Calculated properties

[r2SCAN] RhIrP6 in C2/m: interband ε2 at 0.5 eV = 0.30, interband ε2 at 0.75 eV = 0.22, interband ε2 at 1 eV = 0.32, interband ε2 at 1.25 eV = 0.54, interband ε2 at 1.5 eV = 0.85, interband ε2 at 2 eV = 1.7